r2SCAN+SOC run on Pt5AgZn6 [Cmmm], (010) surface, 6.0 Å film finished: electronic DOS in a window of about ±0.2 eV centered on the Fermi energy = 0.306 states/eV per atom
MS2 run on tetragonal BSiGeAs [P4̄, tetragonal] finished: theoretical E_gap = 0.32 eV
DFT-LDA run on tetragonal PtIn₆ [P4/mmm, tetragonal], iron-on-platinum substitution, 1 in every 4 substituted finished: substitution energy = 1.77 eV
DFT (PBEsol) run on Ba2N [R-3m], (11-20) surface, 3.9 Å film finished: γ_surf = 0.23 J m-2